Simulation summary

crystal  case  functional  remark  harmonic vibrational frequency (intensity-weighted average) [cm-1]
hydroxylated α-cristobalite SiO₂(101) (single silanols, 4.9 OH/nm²)  band of the O-H stretch of weakly hydrogen-bonded OH bonded to Si (the lower in wavenumber of 2 such; 2 modes per cell) at the reacting site before the step O-SiMe3* + Sn(NMe2)4 → O-Sn(NMe2)3* + SiMe3(NMe2) (earlier: SiMe3(NMe2) binds at O-H and loses NMe2 as HNMe2), 1.6 nm² cell  rev-vdW-DF2  such values missed their lab check in r2SCAN+rVV10  3538